Computed values

According to r2SCAN, a (112̄0)-oriented CsCO₃ surface in R3̄c (8.9 Å slab) has a work function of 6.33 eV.
According to r2SCAN, HfZr3Ir4Sb4 in P-42m has an elastic constant C33 of 243.4 GPa, an elastic constant C44 of 63.60 GPa, an energy of mixing from HfIrSb and ZrIrSb in the P-42m structure of -15.05 meV/atom, a Poisson's ratio (Hill average) of 0.305, a longitudinal speed of sound in a polycrystal of 4.690 km/s and a transverse speed of sound in a polycrystal of 2.483 km/s.